orthorhombic Rb2KTiCl6 [Immm]; HSE06; theoretical smallest direct band-gap energy E$_{g}$,dir 2.62 eV
As$_{6}$Ca$_{5}$In$_{2}$ [Pbam, orthorhombic]; HSE06; theoretical smallest direct band-gap energy E$_{g}$,dir 0.93 eV; theoretical SOC-corrected band gap 0.91 eV
Ge$_{2}$NpO$_{8}$Y [I$\bar{4}$m2, tetragonal]; HSE06; theoretical smallest direct band-gap energy E$_{g}$,dir 2.58 eV
AgBaBiSr [F$\bar{4}$3m, cubic]; HSE06; theoretical smallest direct band-gap energy E$_{g}$,dir 0.71 eV; theoretical SOC-corrected band gap 0.16 eV; theoretical min. direct gap (incl. SOC) 0.65 eV
LiSm2FeO6 [R-3]; HSE06 (remark: 4f levels left out); theoretical smallest direct band-gap energy E$_{g}$,dir 2.70 eV
Mg$_{2}$O$_{6}$WZn [R3, rhombohedral]; HSE06; theoretical smallest direct band-gap energy E$_{g}$,dir 4.66 eV; theoretical SOC-corrected band gap 4.43 eV; theoretical min. direct gap (incl. SOC) 4.56 eV
C$_{10}$H$_{12}$CuN$_{4}$O$_{4}$ [P2$_{1}$/c, monoclinic]; r2SCAN+rVV10; theoretical smallest direct band-gap energy E$_{g}$,dir 1.89 eV
Sr2Cd(BO3)2 [C2/m]; HSE06; theoretical smallest direct band-gap energy E$_{g}$,dir 5.00 eV; theoretical SOC-corrected band gap 4.94 eV